{"compound": "As_Al substitutional defect near the Al2O3/In0.5Ga0.5As(001) interface (cation-terminated In0.5Ga0.5As face)", "system": "2.1 Å into the amorphous Al2O3 from interface 1, the upper cation-terminated (001) face of In0.5Ga0.5As against Al2O3, at a site bonded to 6 O", "method": "HSE06", "remark": "one site in one model; shallow levels aren't counted; includes a wider rearrangement of the stack", "equilibrium defect charge state across the full band gap of In0.5Ga0.5As [e]": 0.00}